FeAsSe (space group P21/c), (110) surface, 11.8 Å film by r2SCAN (remark: doubtful) => work function 4.91 eV
HfCo2B2(100) surface (space group I4/mmm, tetragonal), film thickness 5.1 Å by PBEsol => work function 4.66 eV